DFT (r2SCAN) gives an iron-on-molybdenum substitution in A15 AlMo$_3$ (No. 223) (8.33% Fe) a lattice parameter a of 4.914 Å, an average distance from the dopant site to its 14 nearest neighbors of 2.843 Å and a volume change per atom of -1.907 %.

GAM predicts that the neutral francium self-interstitial in orthorhombic francium silver sulfide (FrAgS) (No. 63) (24-atom cell, from the pure elements) (remark: doubtful: it includes the strain energy of another functional's geometry) has a formation energy E$_f$ of 3.54 eV.